Calculated properties

Q: What does PET-OMat-S (machine-learned potential) give for In3SbP2 (I-4m2) (-1.5% biaxial strain in the (110) plane)?
A: The elastic strain energy is 3.004 meV/atom and the average in-plane stress (tensile positive) is -1.064 GPa.

Q: What does GFN1-xTB (tight binding) give for SnGe₄Si (C2) (shear strain of +5.4% between the [100] and [010] directions)?
A: The elastic strain energy is 9.249 meV/atom and the shear stress τ is 2.430 GPa.

Q: What does r²SCAN+D4 give for InGa3TeSe3 (P3m1) (+1% uniaxial strain along [11-20])?
A: The elastic strain energy is 0.651 meV/atom and the applied uniaxial stress (σ > 0 for tension) is 0.755 GPa.

Q: What does PET-MAD-S 1.6 (machine-learned potential) give for ZrSiC₂ (Cm) (uniaxial [001] strain of -1%)?
A: The elastic strain energy is 1.419 meV/atom and the applied uniaxial stress (σ > 0 for tension) is -3.566 GPa.

Q: What does PBE give for willemite-II trisilicon tetranitride (I4̄3d) (shear strain of +3.38% between the [001] and [110] directions)?
A: The elastic strain energy is 7.312 meV/atom and the shear stress τ is 7.088 GPa.

Q: What does PET-OMat-S (machine-learned potential) give for Si₂GeN₄ (P2₁/m) (uniaxial [100] strain of -2%)?
A: The elastic strain energy is 3.634 meV/atom and the applied uniaxial stress (σ > 0 for tension) is -5.085 GPa.

Q: What does LDA give for Al₃NP₂ (P3m1) ((0001) biaxial strain, ε = -1.5%)?
A: The elastic strain energy is 4.925 meV/atom and the average in-plane stress (tensile positive) is -3.221 GPa.

Q: What does Stillinger-Weber (force field) give for CdHgSe2 (P3m1) (-4.5% biaxial strain in the (11-20) plane)?
A: The elastic strain energy is 33.81 meV/atom and the average in-plane stress (tensile positive) is -4.369 GPa.

Q: What does PET-OMat-S (machine-learned potential) give for SrBaRhO₄ (I4mm) ((001) biaxial strain, ε = -1.2%)?
A: The elastic strain energy is 3.159 meV/atom and the average in-plane stress (tensile positive) is -2.909 GPa.

Task: estimate the PBE result for zinc monoxide (F4̄3m) ((111) biaxial strain, ε = +2%).
Answer: elastic strain energy 5.977 meV/atom and average in-plane stress (tensile positive) 4.566 GPa

Q: What does r2SCAN give for Ga₃AsSb₂ (I4̄m2) (uniaxial [001] strain of +1.2%)?
A: The elastic strain energy is 0.804 meV/atom and the applied uniaxial stress (σ > 0 for tension) is 0.838 GPa.

Q: What does LDA give for HgTe (F-43m) (-1.6% uniaxial strain along [110])?
A: The elastic strain energy is 1.077 meV/atom and the applied uniaxial stress (σ > 0 for tension) is -0.652 GPa.

Task: estimate the GFN1-xTB (tight binding) result for CoNi₃Si₄ (Pm) (shear strain of +4.5% between the [100] and [010] directions).
Answer: elastic strain energy 4.740 meV/atom and shear stress τ 2.514 GPa

Q: What does PBE give for W₃MoO₁₂ (Pmm2) (uniaxial [010] strain of +1.6%)?
A: The elastic strain energy is 2.345 meV/atom and the applied uniaxial stress (σ > 0 for tension) is 3.364 GPa.

Task: estimate the EAM (force field) result for Fe₈Co₇Ni (P4/mmm) ((001) biaxial strain, ε = +1%).
Answer: elastic strain energy 0.869 meV/atom and average in-plane stress (tensile positive) 1.243 GPa

Q: What does MACE-MPA-0 (machine-learned potential) give for antifluorite Na2Se (Fm-3m) (+2% uniaxial strain along [001], other dimensions held)?
A: The elastic strain energy is 1.672 meV/atom and the applied uniaxial stress (σ > 0 for tension) is 0.981 GPa.